First-principles data

amorphous SiO2 with 4.1 OH per nm², etch step (*O)3SiF + HF(g) → (*O)2SiF2 + *OH (HF breaking the Si-O back bond, with a neighbouring group of the surface as the proton's relay), at a site where one Si atom starts bonded to F at 1.59, O at 1.60, O at 1.63, O at 1.63 Å, 1.45 nm² cell / ωB97M-V//r²SCAN+rVV10 with a CCSD(T) cluster correction (remark: r2SCAN+rVV10 missed its lab check on barriers; one patch of a glass that a learned potential made; one site of one small amorphous model; the reference surface relaxed to a lower form; the surface is metastable, as it has a lower form) / Ea from the adsorbed state: 1.79 eV / saddle-point energy relative to the separated reactants: 1.19 eV / activation barrier in the reverse direction: 2.63 eV
H-terminated Si0.5Ge0.5(001)-(2×1) at the in-plane lattice parameter of Si (−2.0% strain), reaction H* + H* → H2(g) (recombinative desorption) at neighbouring atoms of two dimers in one row (Si-H and Ge-H), cell cross-section 2.36 nm² parallel to the surface / r²SCAN+rVV10 (remark: this method missed its lab check on barriers; one random arrangement of the alloy) / activation energy barrier (Ea): 2.03 eV / Ea,rev (from adsorbed products): 0.02 eV / maximum uphill energy along the full pathway through desorption, from any state to any later one: 2.07 eV
Si(100)-(2×1) with two H per dimer, one on each dimer atom, reaction BCl3 → BCl2* + Cl*, cell footprint 1.18 nm² / ωB97M-V//r²SCAN+rVV10 (remark: r2SCAN+rVV10 missed its lab check on barriers) / activation barrier relative to the adsorbed state: 2.01 eV / ΔE‡ relative to the separated reactants: 1.68 eV
amorphous Al2O3 film surface with an areal OH density of 7.2/nm², reaction O-H* + HfCpCl3 → O-HfCl3* + CpH (HfCpCl3 = trichloro(cyclopentadienyl)hafnium), cell footprint 1.11 nm² / HSE06-D3(BJ)//r²SCAN+rVV10 (remark: r2SCAN+rVV10 missed its lab check on barriers; a higher saddle may lie on the way; includes a surface proton's move; one patch of a glass that a learned potential made; other bonds change too; the slab has a lower form) / activation barrier relative to the adsorbed state: 1.29 eV
amorphous HfO2 with 6.7 OH per nm², reaction O-H* + MoCl5 → O-MoCl4* + HCl at a full inhibitor layer of ethanol (bound by EtOH + OH* → C2H5O* + H2O; 5.9 per nm²), less one molecule per cell,, 1.19 nm² cell / optB88-vdW//r²SCAN+rVV10 (remark: not checked against measurements; from a constrained structure, not a true saddle; its electronic state is in doubt; one patch of a glass that a learned potential made) / activation barrier relative to the adsorbed state: 0.46 eV
β-Si3N4(0001) with 6.0 × 10^14 cm⁻² NH2 and 6.0 × 10^14 cm⁻² NH, etch step (*N)2Si(OH)2 + H2O(g) → (*N)Si(OH)3 + *NH (H2O breaking the Si-N back bond; once the site has reacted with 1 H2O; the site also has a dative bond to *NH2), simulation cell with a 1.50 nm² cross-section parallel to the surface / ωB97M-V//r²SCAN+rVV10 (remark: r2SCAN+rVV10 missed its lab check on barriers; a higher saddle may lie on the way; a lower path may exist) / Ea from the adsorbed state: 1.26 eV / saddle-point energy relative to the separated reactants: 0.70 eV
clean Ge(001)-2×1 with −3.0% in-plane biaxial strain, reaction Ge2H6(g) → GeH3* + GeH3* (dissociative adsorption; the two halves go to facing atoms of two dimer rows) at whichever two nearby dimer atoms give the lowest path (bare Ge and bare Ge), cell cross-section 2.41 nm² parallel to the surface / HSE06-D3(BJ)//r²SCAN+rVV10 (remark: r2SCAN+rVV10 missed its lab check on barriers) / Ea from the adsorbed state: 0.61 eV / ΔETS with reactants at infinite separation as reference: -0.19 eV / ΔE‡_rev: 1.45 eV / overall kinetic barrier (largest cumulative energy climb between any state and a later one): 0.61 eV